Calculated properties

When LaVGe3 (P6_3/mmc) is calculated with r2SCAN, the depth of absorption at 30.4 nm by TDDFT is 35.9 nm, the depth of absorption at 58.4 nm by TDDFT is 17.3 nm, the reflectance at 30.4 nm by TDDFT is 0.28 %, the reflectance at 58.4 nm by TDDFT is 3.5 % and the depth of absorption at 30.4 nm over that at 58.4 nm is 2.1. When Na6ZrO5 (I4mm) is calculated with r2SCAN, of the electrons alone, at long wavelengths, the refractive index is 1.717 and the birefringence is 0.027. We ran r2SCAN on K3MgF5 (P4/mmm) (remark: without LO-TO splitting) and found that its highest zone-center phonon is 525 cm-1. We ran r2SCAN+rVV10 on K2PdBi (Cmcm) and found that its spin polarisation of the current, negative for the minority spin is -17 %, its root-mean-square Fermi velocity is 2.67 10⁵ m/s, its lowest plasma frequency of any direction is 0.65 eV, its resistivity times mean free path is 37.8 10⁻¹⁶ Ω m², its resistivity times mean free path, along the best axis is 24.6 10⁻¹⁶ Ω m² and its resistivity times mean free path, along the worst axis is 260.1 10⁻¹⁶ Ω m². When Li2IrGa (F-43m) is calculated with phonons alone in PBEsol, at 300 K, the mean free path of electrons at 300 K is 15.7 nm. When RaHgS2 (Cmc2_1) is calculated with vdW-DF-cx, the formation energy is -1.2 eV/atom. When LaAgO2 (I4_1/amd) is calculated with HSE06, the calculated least direct gap is 2.73 eV. We ran r2SCAN on Nb2AuZn3 (R-3m) and found that its formation energy is -0.2 eV/atom. We ran r2SCAN+rVV10, averaged at 300 K on GaSiS (R-3m) and found that its mean hole mass is 0.45 mₑ. When Th2SeS2 (C2/m) is calculated with r2SCAN, the share of sunlight that a flat surface absorbs is 66 % and the transmittance of daylight through a film 200 nm thick is 6 %. We ran optB86b-vdW on SbSeI (Pmn21) and found that its formation energy is -0.2 eV/atom. As measured, SbSeI (Pnma) has a formation enthalpy of -22.3 kcal/mol (vapour pressure measurement). When NaLiZnBr4 (Pna21) is calculated with r2SCAN+rVV10 (remark: without LO-TO splitting), the highest zone-center phonon is 348 cm-1. We ran PBEsol on LiNiSb (F-43m) and found that its magnetic moment is 0.0 μB/atom. We ran Boltzmann equation in PET-MAD, on a structure that the potential relaxed and DFT didn't on K2Cu2Sn3Se8 (C2/m) (temperature: 300) and found that its mean lattice thermal conductivity at 300 K by the Boltzmann equation in a learned potential is 1.67 W/(m K), its lattice thermal conductivity in its best direction at 300 K by the Boltzmann equation in a learned potential is 2.29 W/(m K), its lattice thermal conductivity in its worst direction at 300 K by the Boltzmann equation in a learned potential is 0.58 W/(m K), its ratio of the best direction's lattice thermal conductivity to the worst's at 300 K by the Boltzmann equation in a learned potential is 3.95, its mean lattice thermal conductivity with one isotope of each element at 300 K by the Boltzmann equation in a learned potential is 1.68 W/(m K) and its mean width of the phonons, as a share of their frequency, at 300 K by the Boltzmann equation in a learned potential is 2.7 %. We ran r2SCAN+rVV10 on RbNaSc2O4 (P2/m) and found that its static dielectric constant is 24. We ran r2SCAN on SrMg2Pd2 (I4/mmm) and found that its share of sunlight that a flat surface absorbs is 32 %, its plasmonic quality −ε1/ε2 at 633 nm is 1.04, its reflectance at 633 nm is 70 %, its transmittance of daylight through a film 10 nm thick is 40 %, its contrast of the reflectance between polarisations at 633 nm is 3 points and its ratio of the second-greatest to the greatest of the three principal plasma energies is 0.90.